Simulation summary

According to ωB97M-V//ωB97X-D3(BJ), the gas-phase dissociation SiCpCl3 → SiCl3 + Cp (remark: not checked against measurements) has a BDE at 0 K of 3.25 eV.